Calculated properties

crystal & symmetry & system & method & remark & overall reaction energy per atom removed [eV] \\
\hline
sixfold-coordinated site on the α-AlF3 (01-12) surface & - & reaction Al* + 3 F* + 2 HBr(g) → Al vacancy + AlFBr2(g) + 2 HF(g) at a top Al atom (originally bonded to 6 F), simulation cell with a 1.92 nm² cross-section parallel to the surface & rev-vdW-DF2//r²SCAN+rVV10 & r2SCAN+rVV10 missed its lab check on which materials etch & 5.30 \\
(101) ZnF2 & - & reaction Zn* + 2 F* + 2 HCl(g) → Zn vacancy + ZnCl2(g) + 2 HF(g) at a top Zn atom (originally bonded to 5 F), simulation cell with a 1.32 nm² cross-section parallel to the surface & ωB97M-V//r²SCAN+rVV10 & r2SCAN+rVV10 missed its lab check on which materials etch & 2.25 \\
(-111) HfF4 & - & reaction Hf* + 4 F* + 4 SiCl4(g) → Hf vacancy + HfCl4(g) + 4 SiFCl3(g) at a top Hf atom (originally bonded to 6 F), simulation cell with a 1.78 nm² cross-section parallel to the surface & r²SCAN+rVV10 & this method missed its lab check on which materials etch & 1.55 \\
bulk CoO & Fm-3m & etch reaction CoO(s) + 2 HCl(g) + 2 CO(g) → CoCl2(CO)2(g) + H2O(g) & r²SCAN+rVV10 & another spin state is close in energy & -1.20 \\
bulk MnCl2 crystal & R-3m & etch reaction MnCl2(s) + 2 HNMe2(g) → Mn(NMe2)2(g) + 2 HCl(g) & ωB97M-V//r²SCAN+rVV10 & only r2SCAN+rVV10 has a lab check's verdict & 5.40 \\
bulk MgCl2 crystal & R-3m & etch reaction MgCl2(s) + 2 Htfac(g) → Mg(tfac)2(g) + 2 HCl(g) (tfac = trifluoroacetylacetonate) & r²SCAN+rVV10 & - & 1.43 \\
fluorinated monoclinic ZrO2(-111), with 18.0 F per nm² & - & reaction Zr* + 4 F* + NH3(g) → Zr vacancy + ZrF3(NH2)(g) + HF(g) at a top Zr atom (originally bonded to 6 F; already out on the surface, 6.4 Å from its lattice site), in a rebuilt form of the surface, 1.33 nm² cell & r²SCAN+rVV10 & this method missed its lab check on which materials etch; the surface has many rebuilt forms, and lower ones may exist; the surface is metastable, as it has a lower form & 3.79 \\
CrF3(01-12) at its fivefold site & - & reaction Cr* + 3 F* + 2 Al(CH3)3(g) → Cr vacancy + CrF(CH3)2(g) + 2 AlF(CH3)2(g) at a top Cr atom (originally bonded to 5 F), 1.27 nm² cell & rev-vdW-DF2//r²SCAN+rVV10 & r2SCAN+rVV10 missed its lab check on which materials etch; includes a rearrangement of the surface; its electronic state is in doubt & 3.75 \\
bulk Y2O3 crystal & Ia-3 & etch reaction 1/2 Y2O3(s) + 3 Hacnac(g) → Y(acnac)3(g) + 1.5 H2O(g) (acnac = 4-iminopent-2-en-2-olate) & rev-vdW-DF2//r²SCAN+rVV10 & only r2SCAN+rVV10 has a lab check's verdict & 0.78 \\
bulk SnF4 crystal & I4/mmm & etch reaction SnF4(s) + Htfac(g) → SnF3(tfac)(g) + HF(g) (tfac = trifluoroacetylacetonate) & rev-vdW-DF2//r²SCAN+rVV10 & only r2SCAN+rVV10 has a lab check's verdict & 1.28 \\
(01-12) InF3 & - & reaction In* + 3 F* + Htfac(g) → In vacancy + InF2(tfac)(g) + HF(g) (tfac = trifluoroacetylacetonate) at a top In atom (originally bonded to 6 F), simulation cell with a 1.17 nm² cross-section parallel to the surface & HSE06-D3(BJ)//r²SCAN+rVV10 & r2SCAN+rVV10 missed its lab check on which materials etch & 4.03 \\
(110) MgF2 & - & reaction Mg* + 2 F* + 2 CH3OH(g) → Mg vacancy + Mg(OCH3)2(g) + 2 HF(g) at a top Mg atom (originally bonded to 5 F), simulation cell with a 1.58 nm² cross-section parallel to the surface & HSE06-D3(BJ)//r²SCAN+rVV10 & r2SCAN+rVV10 missed its lab check on which materials etch & 7.25 \\
fluorinated rutile SnO2(110) (9.3 F/nm²) & - & reaction Sn* + 4 F* + PMe3(g) → Sn vacancy + SnF4(PMe3)(g) at a top Sn atom (originally bonded to 5 O and 1 F), simulation cell with a 1.29 nm² cross-section parallel to the surface & r²SCAN+rVV10 & not checked against measurements; sensitive to the slab's thickness & 4.36 \\
fluorinated (111)-oriented slab of bixbyite In2O3 with 3.4 × 10¹⁴ fluorine atoms per cm² & - & reaction In* + 3 F* + NH3(g) → In vacancy + InF2(NH2)(g) + HF(g) at a top In atom (originally bonded to 3 O and 3 F), simulation cell with a 1.78 nm² cross-section parallel to the surface & rev-vdW-DF2//r²SCAN+rVV10 & r2SCAN+rVV10 missed its lab check on which materials etch & 5.82 \\
YF3(010) slab with one more YF3 unit & - & reaction Y* + 3 F* + 2 CH4(g) → YF(CH3)2(g) + 2 HF(g) at the added Y atom (originally bonded to 6 F), simulation cell with a 1.66 nm² cross-section parallel to the surface & ωB97M-V//r²SCAN+rVV10 & r2SCAN+rVV10 missed its lab check on which materials etch & 8.84 \\
bulk HfF4 crystal & C2/c & etch reaction HfF4(s) + H2O(g) → HfF3(OH)(g) + HF(g) & HSE06-D3(BJ)//r²SCAN+rVV10 & only r2SCAN+rVV10 has a lab check's verdict & 2.83 \\
amorphous-state HfOF2 & - & reaction Hf* + 4 F* + H2(g) → Hf vacancy + HfHF3(g) + HF(g) at a top Hf atom (originally bonded to 6 F), simulation cell with a 1.39 nm² cross-section parallel to the surface & r²SCAN+rVV10 & this method missed its lab check on which materials etch; one site of one small amorphous model & 5.11 \\
bare (010) face of beta-phase Ga2O3 & - & reaction Ga* + 3 HCl(g) + CH3CN(g) → Ga vacancy holding 3 H + GaCl3(CH3CN)(g) at a top Ga atom (originally bonded to 3 O), simulation cell with a 1.37 nm² cross-section parallel to the surface & r²SCAN+rVV10 & not checked against measurements; the surface is metastable, as it has a lower form & -4.91 \\
m-HfO2(-111) chlorinated to 9.2 Cl per nm² & - & reaction Hf* + 4 Cl* + 4 NH3(g) → Hf vacancy + Hf(NH2)4(g) + 4 HCl(g) at a top Hf atom (originally bonded to 4 O and 3 Cl), simulation cell with a 1.31 nm² cross-section parallel to the surface & RPBE//r²SCAN+rVV10 & r2SCAN+rVV10 missed its lab check on which materials etch; includes the strain of a crowded layer; may include a rearrangement of the surface & 1.69 \\
(111) BaF2 & - & reaction Ba* + 2 F* + SiH4(g) → Ba vacancy + BaHF(g) + SiH3F(g) at a top Ba atom (originally bonded to 7 F), simulation cell with a 1.48 nm² cross-section parallel to the surface & HSE06-D3(BJ)//r²SCAN+rVV10 & r2SCAN+rVV10 missed its lab check on which materials etch & 7.09 \\
GaF3(01-12) surface at a six-coordinate site & - & reaction Ga* + 3 F* + 3 Hacac(g) → Ga vacancy + Ga(acac)3(g) + 3 HF(g) at a top Ga atom (originally bonded to 6 F), simulation cell with a 2.01 nm² cross-section parallel to the surface & rev-vdW-DF2//r²SCAN+rVV10 & r2SCAN+rVV10 missed its lab check on which materials etch & 2.72 \\
bulk Ni & Fm-3m & etch reaction Ni(s) + 2 HCl(g) + 2 PMe3(g) → NiCl2(PMe3)2(g) + H2(g) & RPBE//r²SCAN+rVV10 & only r2SCAN+rVV10 has a lab check's verdict; another spin state is close in energy & -1.49 \\
(110) NiF2 & - & reaction Ni* + 2 F* + 2 Zn(C2H5)2(g) → Ni vacancy + Ni(C2H5)2(g) + 2 ZnF(C2H5)(g) at a top Ni atom (originally bonded to 5 F), simulation cell with a 1.20 nm² cross-section parallel to the surface & ωB97M-V//r²SCAN+rVV10 & r2SCAN+rVV10 missed its lab check on which materials etch & 5.40 \\
LiF(100) & - & reaction Li* + F* + 2 CH3CN(g) → Li vacancy + LiF(CH3CN)2(g) at a top Li atom (originally bonded to 5 F), 1.18 nm² cell & RPBE//r²SCAN+rVV10 & not checked against measurements & 2.01 \\